Simulation summary

IrNi<sub>3</sub>Pt<sub>3</sub> (R-3), (10-11) surface, 11.0 Å film by LDA => N(E) within ~0.2 eV of E<sub>F</sub> 1.827 states/eV per atom, spin polarization around the Fermi energy -20.81 %, maximum site-projected spin moment 0.626 Bohr magnetons
Ta7Cr6 (R-3m), (10-11) surface, 8.4 Å film by PBEsol => calculated band gap 0.00 eV
β-Ge<sub>2</sub>Mo, (100) surface, 9.9 Å film by r²SCAN+SOC => N(E) within ~0.2 eV of E<sub>F</sub> 0.566 states/eV per atom
Ag<sub>3</sub>CuGe<sub>2</sub>S<sub>6</sub> (P1) by PET-OMAD-S (machine-learned potential) => transverse acoustic velocity v<sub>T</sub> in polycrystalline form 1.869 km/s, Debye temperature from elastic constants 229.2 K